DFT results

Task: estimate the transition-state theory on rev-vdW-DF2//r2SCAN+rVV10 result for dicarbonyl(cyclopentadienyl)(ethyl)ruthenium adsorbed on a full inhibitor layer of (dimethylamino)trimethylsilane (bound by SiMe3(NMe2) → SiC5H14N* + ½ H2; 1.9 per nm²), less one molecule per cell, on bare Ru(0001) (1.57 nm² cell, gas at 10 Pa) (remark: not checked against measurements; with estimated vibrations).
Answer: log10(θ) at adsorption-desorption equilibrium for the intact molecule, 250 °C, reactions ignored 0.0

Q: What does PBEsol on HSE06 geometries give for a Si vacancy (charge -2; 8.8 Å into the Si from the interface; nearest its centre are Si at 1.0 Å, Si at 2.1 Å and Si at 2.1 Å) in a stack of SiO2 on Si(001) (model 3) (remark: atoms' shifts narrowly missed their lab check; one small model of the interface; the carrier is trapped on other atoms nearby)?
A: The defect-induced Si 2p BE shift in the initial-state approximation (one atom, 4.4 Å from the defect center) is -0.48 eV.

Q: What does DD-r2SCAN give for the Si self-interstitial (Si_i) in beta-Si3N4 [P63/m] (total magnetic moment 0 μB for q = 0 and 1 μB for q = -1) (remark: the spin is unsure; a lower electronic state was found; one vibration describes it poorly; such barriers missed their lab check, and real ones can be far lower)?
A: The activation barrier for capture of an electron at charge 0, Marcus model is 0.14 eV and the Marcus barrier for hole capture in charge state -1 is 1.67 eV.

Task: estimate the r2SCAN+rVV10 result for a substrate-free Hf0.5Zr0.5O2 film with a thickness of 6 cation layers, cut parallel to the (100) plane of the polar Pca21 crystal (polar axis c, Hf and Zr in alternate planes, 1×2 cell, bare, doped with 2 Gd for Hf and 1 O vacancy per 51 Å² cell, dopants in the outermost cation layer at the face with the lower vacuum level before doping) (remark: not checked against measurements; the doped film is only metastable; the k-mesh can miss a band edge; 4f levels left out).
Answer: ionisation energy (face with the higher vacuum level before doping) 7.59 eV, ionisation energy (face with the lower vacuum level before doping) 6.07 eV, electron affinity (face with the higher vacuum level before doping) 3.72 eV, electron affinity (face with the lower vacuum level before doping) 2.20 eV and computed band gap (counting any surface states) 3.9 eV

Task: estimate the B2GP-PLYP-D3(BJ)//ωB97X-D3(BJ) result for the gas-phase dissociative ionization e⁻ + ZrCpCl2 → ZrCl2⁺ + Cp + 2 e⁻ (remark: not checked against measurements).
Answer: thermodynamic threshold energy at 0 K 12.17 eV

Task: estimate the r2SCAN result for an O atom (bonded to 1 In, 1 Ga and 2 Zn; 2.89 Å from the defect) at an O vacancy holding one H (charge -1; as H on metal; the missing O was bonded to 1 In, 1 Ga and 2 Zn; nearest metals Zn at 2.1 Å, In at 2.3 Å, Zn at 2.3 Å, Ga at 2.5 Å and Ga at 3.4 Å) in a-InGaZnO (In:Ga:Zn = 1:1:2) (remark: such values missed their lab check; a learned potential made the glass; metals trap two of the electrons, and in HSE06 such forms are almost never as stable as charge +1; includes a lasting rearrangement of the glass).
Answer: C_Q(¹⁷O) 3.91 MHz and electric field gradient asymmetry parameter 0.33

Task: estimate the r2SCAN with spin–orbit coupling + Boltzmann transport with a constant mean free path result for LaOs2B2 (lanthanum osmium boride) [Fddd] (r2SCAN-relaxed structure, a < b < c) (remark: not checked against measurements).
Answer: orbital contribution to the transverse MR ratio (3-axis avg., B·λ = 100 T·nm) 1.2 %, orbital contribution to the transverse MR ratio (3-axis avg., B·λ = 1000 T·nm) 39 %, orbital LMR at B × MFP = 100 T nm (mean of three axes) 0.29 % and orbital LMR at B × MFP = 1000 T nm (mean of three axes) 7.4 %

Q: What does ωB97M-V//r2SCAN+rVV10 give for atomic F adsorbed on amorphous HfO2 with 6.7 F per nm² (adsorbate surface density 0.84 × 10¹⁸ m⁻²) (remark: not checked against measurements; one small patch, and a learned potential made the glass; the surface is metastable, as it has a lower form)?
A: The electronic adsorption energy ΔE_ads, exothermic negative is -2.46 eV and the adsorption energy relative to ½ F2 is -1.64 eV.

Task: estimate the HSE06 result for F on C's site in 3C-SiC [F-43m] (in its lowest form at each charge) (remark: not checked against measurements).
Answer: (+2/+1) double donor level above the valence band 1.20 eV, dε(+2/+1)/dP, referenced to the VBM -4 meV/GPa and ∂(E_CBM − ε(+2/+1))/∂P 2 meV/GPa

Task: estimate the ωB97M-V/C-PCM//B3LYP-D4 result for the aqueous cleavage of the Si-N bond of Si(NH2)3-N(CH3)2 (a cluster model of SiCN) by acid hydrolysis with H3O⁺ (3 further explicit waters, etchant at 1 mol/L, an alternative to the lowest path found, associative path) (remark: this method missed its lab check; ωB97M-V's Si-N barriers are far below those from measured etch rates).
Answer: Gibbs free energy barrier at 25 °C (largest rise from the reactants or any preceding minimum) 38.5 kJ mol⁻¹

Task: estimate the PBE0-D3(BJ)/SMD//B3LYP-D4 with no outer waters result for the conversion of singlet distorted octahedral [NbOCl(OH)2(H2O)2] to singlet trigonal bipyramidal [NbOCl(OH)2(H2O)] in aqueous solution (any H2O consumed or released counted as liquid water) (remark: not checked against measurements).
Answer: ΔG° at 25 °C 13.2 kJ mol⁻¹

Q: What does HSE06 + transition-state theory with a kT/h prefactor give for near-interface N vacancy in Si3N4/Si(001) (0.1 Å into the Si from interface 1, total charge +2, reaction: H in the N vacancy → the vacancy + H on a nearby anion) (remark: one path at one site in one model; not checked against measurements)?
A: The log10(kf/s⁻¹) with zero-point energy correction at 125 °C is -16.4 and the log10(kf/s⁻¹) with zero-point energy correction at 400 °C is -4.2.

Q: What does RPBE + defect scattering theory give for Al2Ti [Cmmm] (with the a axis shorter than b) (remark: not checked against measurements)?
A: The dilute-limit residual resistivity increase per at.% of excess Al, off-stoichiometry accommodated by Al antisites on the Ti sublattice is 40.1 μΩ-cm.

Q: What does r2SCAN + T-matrix and Boltzmann transport give for Ce on C's site in C [Fd-3m] (neutral, 1e20 defects/cm³) (remark: this method missed its lab check)?
A: The phonon thermal conductivity degradation (T = 300 K) is 84 % and the increase in thermal resistivity at room temperature is 2.2 m K/kW.

Task: estimate the transition-state theory on r2SCAN+rVV10 result for the reaction Si-O + H2O → Si-OH + H-O of one molecule with one Si-O bond in Al2SiO5 with an amorphous structure (attack at the Si of one SiO4 unit, 1.6 Å bond taken as typical, leaving O shared by 2 Si with a bridging angle of 137°) (remark: not checked against measurements; a learned potential made the glass; other bonds change too; may be several orders of magnitude too high; the search is unsure in glasses with a metal; rough, as the saddle's unstable mode wasn't resolved; the attacked bond doesn't fully break; a higher saddle may lie on the way; no tunnelling or back reaction).
Answer: log₁₀ of the pseudo-first-order rate constant per bond in s⁻¹, in equilibrium with gas at 1 bar and 25 °C -25.2

Q: What does r2SCAN + T-matrix and Boltzmann transport give for interstitial Ni in diamond cubic Si [Fd-3m] (neutral) (remark: this method missed its lab check; rough, as an atom is too loosely held to be harmonic)?
A: The defect concentration nd that lowers κL by 10% at room temperature is 5.2e+18 cm⁻³ and the defect concentration nd that lowers κL by 50% at room temperature is 8.5e+19 cm⁻³.

Task: estimate the a collision-limit estimate on r2SCAN-D4//PBE0-D3(BJ) result for the gas-phase reaction SiMe3(OiPr) → SiMe2(OiPr) + Me (remark: not checked against measurements).
Answer: log10 of the upper limit to the high-pressure-limit rate constant (s⁻¹) at 200 °C -20.8, log10 of the upper limit to the high-pressure-limit rate constant (s⁻¹) at 300 °C -13.9 and log10 of the upper limit to the high-pressure-limit rate constant (s⁻¹) at 400 °C -9.0

Q: What does PBE0-D3(BJ) give for the gas-phase reaction AuCl(NMe3) → AuCl + NMe3?
A: The reactant Au-N distance to the leaving group is 2.095 Å, the overall Wiberg-Mayer bond order between the leaving ligand and the rest of the complex is 0.35, the relaxed bond stiffness (inverse compliance) of the bond being cleaved is 185 N/m, the q_Bader(leaving ligand) in the reactant is 0.24 e and the De (frozen fragment geometries) is 211 kJ mol⁻¹.

Task: estimate the ωB97X-D3(BJ) result for gaseous Hf(SH)4⁺ (doublet, cation of: tetrakis(sulfanyl)hafnium).
Answer: smallest hafnium–sulfur internuclear separation (central atom to ligand) 2.370 Å, longest centre–ligand distance r_max(Hf–S) 2.475 Å, smallest S–Hf–S bond angle 73 ° and ∠(S–Hf–S)_max 120 °

Task: estimate the r2SCAN result for a Zn atom (bonded to 5 O; to 4 O without the defect; 2.40 Å from the defect) at interstitial H (charge -1; as a hydroxyl; nearest metals Zn at 2.4 Å, Zn at 2.5 Å, In at 2.7 Å, In at 2.8 Å and Ga at 3.2 Å) in a-InGaZnO4 model prepared by cooling at 270 K/ps (remark: such values missed their lab check; a learned potential made the glass; metals trap two of the electrons, and in HSE06 such forms are almost never as stable as charge +1).
Answer: electric quadrupole interaction constant C_Q(⁶⁷Zn) 19.1 MHz and electric field gradient asymmetry parameter 0.30

Task: estimate the LAK on r2SCAN geometries result for an O atom (bonded to 1 In, 1 Ga and 1 Zn; 3.02 Å from the defect) at interstitial H (charge +1; as a hydroxyl; nearest metals Ga at 2.5 Å, In at 2.7 Å, Ga at 2.8 Å, Zn at 2.8 Å and In at 2.9 Å) in a-InGaZnO (In:Ga:Zn = 2:2:1) (remark: such values missed their lab check; a learned potential made the glass).
Answer: C_Q(¹⁷O) 3.37 MHz

Q: What does a collision-limit estimate on ωB97M-V//PBE0-D3(BJ) give for the gas-phase reaction [La(nPr)3]2 → 2 La(nPr)3 (remark: not checked against measurements)?
A: The log10 of the upper limit to the high-pressure-limit rate constant (s⁻¹) at 200 °C is -1.4, the log10 of the upper limit to the high-pressure-limit rate constant (s⁻¹) at 300 °C is 2.2 and the log10 of the upper limit to the high-pressure-limit rate constant (s⁻¹) at 400 °C is 4.7.

Q: What does ωB97M-V//ωB97X-D3(BJ) give for the gas-phase dissociation Al(SiMe3)Cl2 → Al(SiMe3)Cl + Cl (remark: not checked against measurements)?
A: The bond dissociation energy D_0 is 5.07 eV.

Task: estimate the HSE06+rVV10 on r2SCAN+rVV10 geometries result for single Na atom on suspended single-layer 1T-ZrS2 with one V_S in the top face (deposited from above, final relaxed position, 47 atoms in the periodic sheet).
Answer: E_HOMO vs. vacuum level on the side with the atom -4.55 eV and absolute LUMO level on the vacuum scale, atom side -4.28 eV